Pd7Ga2Sn [I4/mmm] was studied in DFT-r2SCAN, where its formation energy per atom equals -0.53 eV atom⁻¹. Within r2SCAN+rVV10, HfV2Se6 [C2/m] is found to have a formation energy per atom of -1.04 eV atom⁻¹. Within DFT-r2SCAN, Pt [R-3m] is found to have a formation energy per atom of 0.04 eV atom⁻¹. Within r2SCAN+rVV10, Rb2TiPoS2 [Cmcm] is found to have a formation energy per atom of -1.41 eV atom⁻¹. C22H24O2 [P-1] was studied in r2SCAN+rVV10, where its formation energy per atom equals -0.15 eV atom⁻¹. Within r2SCAN+rVV10, Cs4NaCa3Br12 [Im-3m] is found to have a formation energy per atom of -2.03 eV atom⁻¹. Within DFT-r2SCAN, Ag5Al3 [P-1] is found to have a formation energy per atom of -0.03 eV atom⁻¹. Ba2TiSe2S2 [I4/mmm] was studied in r2SCAN+rVV10, where its formation energy per atom equals -2.08 eV atom⁻¹. Within DFT-r2SCAN, CaAu3Sn2 [C2/m] is found to have a formation energy per atom of -0.45 eV atom⁻¹. Within r2SCAN+U, cubic Cu3B7O13Br is found to have a formation energy per atom of -2.18 eV atom⁻¹. Y3WAl3Ge2 [P-62m] was studied in DFT-r2SCAN, where its formation energy per atom equals -0.57 eV atom⁻¹. Within DFT-r2SCAN, RuCuAl2 [Cmme] is found to have a formation energy per atom of -0.53 eV atom⁻¹. Within DFT-r2SCAN, Y4MgSe5 [I4/m] is found to have a formation energy per atom of -1.86 eV atom⁻¹. V3Pd2 [I4/mmm] was studied in DFT-r2SCAN, where its formation energy per atom equals -0.23 eV atom⁻¹. RbKSiTe2S [C2/m] was studied in r2SCAN+rVV10, where its formation energy per atom equals -0.96 eV atom⁻¹. Within DFT-r2SCAN, Hf6CN5 [C2/m] is found to have a formation energy per atom of -1.79 eV atom⁻¹. Within DFT-r2SCAN, Ba3Pd2Zn9 [Immm] is found to have a formation energy per atom of -0.29 eV atom⁻¹. Within DFT-r2SCAN, Tl3AgCr4O14 [C2/c] is found to have a formation energy per atom of -1.57 eV atom⁻¹. monazite-type CaSO4 was studied in DFT-r2SCAN, where its formation energy per atom equals -2.38 eV atom⁻¹. As measured, CaSO4 (anhydrite, Cmcm) has a formation enthalpy of -342.4 kcal/mol (298 K). Within r2SCAN+rVV10, SrMg5Sb4 [P-3m1] is found to have a formation energy per atom of -0.70 eV atom⁻¹. Within r2SCAN+rVV10, C16H9N3O2S2 [P2_1] is found to have a formation energy per atom of 0.06 eV atom⁻¹. MgTeO4 [P21/c] was studied in DFT-r2SCAN, where its formation energy per atom equals -1.77 eV atom⁻¹. LiInWF6 [C2/c] was studied in r2SCAN+U, where its formation energy per atom equals -2.61 eV atom⁻¹. Within DFT-r2SCAN, Er2Pd2Pb [P4/mbm] is found to have a formation energy per atom of -0.93 eV atom⁻¹. Within r2SCAN+rVV10, Rb2AgEuCl6 [Fm-3m] is found to have a formation energy per atom of -2.02 eV atom⁻¹. Within r2SCAN+rVV10, Ca6AsN2I3 [C2/m] is found to have a formation energy per atom of -1.47 eV atom⁻¹. Zr2W4Zn3C3 [C2/c] was studied in DFT-r2SCAN, where its formation energy per atom equals -0.30 eV atom⁻¹. Within DFT-r2SCAN, K2SrP2O7 [P2_1/c] is found to have a formation energy per atom of -2.73 eV atom⁻¹. C16H12ClNO3 [P-1] was studied in r2SCAN+rVV10, where its formation energy per atom equals -0.19 eV atom⁻¹. Within DFT-r2SCAN, CrMnAlB2 [Amm2] is found to have a formation energy per atom of -0.39 eV atom⁻¹. Pb(IO3)2 [Pbcn] was studied in r2SCAN+rVV10, where its formation energy per atom equals -0.67 eV atom⁻¹. In experiments on Pb(IO3)2 (phase not stated), the formation enthalpy is -118.4 kcal/mol, or -0.5705 eV/atom (298 K). Within DFT-r2SCAN, La4RhSi [C2/c] is found to have a formation energy per atom of -0.56 eV atom⁻¹.